formula & symmetry & system & theory & ionisation energy [eV] \\
\hline
InNiLa3S7(10-10) surface & P63 & - & r2SCAN & 5.5 \\
Cs2W3O8F4 & C2 & (001) surface & r2SCAN & 6.7 \\
AlTe & P-3m1 & (0001) surface & r2SCAN+rVV10 & 5.1 \\
CuNaO2(110) surface & Cmcm & - & r2SCAN+U+rVV10 & 4.9 \\
Na2GeO3(100) surface & Cmc21 & - & r2SCAN & 5.1 \\
CuMgInTe3 & Cm & (010) surface & r2SCAN+rVV10 & 5.1 \\
Sr3TlNaO4(0001) surface & R-3m & - & r2SCAN+rVV10 & 5.5 \\
Zn2GeTe4(101) surface & I-42m & - & r2SCAN+rVV10 & 5.4 \\
TaAgCa2O6(12-1) surface & P21/m & - & r2SCAN & 7.0 \\
Ta2O5(210) surface & Fm-3m & - & r2SCAN & 7.1 \\
Sr5TaSbN4 & P4/nmm & (102) surface & r2SCAN+rVV10 & 2.4 \\
Ga2La4O9 cuspidine(011) surface & - & - & r2SCAN & 4.9 \\